| Formula | Case | Method | Remark | Result |
|---|---|---|---|---|
| a 3-atom Cu cluster on bare bixbyite In2O3(111) | lowest flat-lying form | r²SCAN+rVV10 | - | shortest Cu-Cu distance in the cluster 2.30 Å; d_min to surface O 1.87 Å; cluster charge by Bader (QTAIM) partitioning 0.68 e; net Hirshfeld spin moment of the cluster 0.0 μ_B; cluster–support adhesion energy, E_adh (gas-phase cluster fixed in the adsorbed geometry as reference, positive for binding) 4.95 eV |
| surface reaction SiCl2CH3_ads → CH3_ads + SiCl2_ads on CoSi2(111), Si termination | - | RPBE//rev-vdW-DF2 | - | transition-state energy relative to the adsorbed reactant 0.88 eV |
| amorphous In-Ga-Zn-O (In:Ga:Zn = 2:1:3) | O atom (bonded to 1 In, 1 Ga and 1 Zn at 1.87 to 2.22 Å), defect-free, melt-quenched sample 2 | HSE06 on r²SCAN geometries | such values missed their lab check; a learned potential made the glass | C_Q(¹⁷O) 4.41 MHz |
| bare non-crystalline InGaZnO4 | C atom (bonded to 3 H and N; one of 8 alike) of intact adsorbed Ti(NMe2)4, adsorbate coverage of 0.86 per nm² | r²SCAN on r²SCAN+rVV10 geometries | one small patch, and a learned potential made the glass; at best metastable, as a reacted form is lower | ground-state Bader charge of C 0.29 e; q_Bader(C) with the core hole (hole charge included) -0.80 e; Bader electrons gained by the adsorbate upon core-hole creation (overestimates the charge transfer) 0.14; difference between the highest and lowest initial-state C 1s shifts of like atoms 0.49 eV |